First-principles data

TaRu5Al4 [P4/mmm], Ir substituting for Ru (next to 4 Al, 6 Ru and 4 Ta), 1 in 20
functional: r2SCAN+rVV10
density of states within about 0.4 eV of the Fermi level: 0.493 states/eV per atom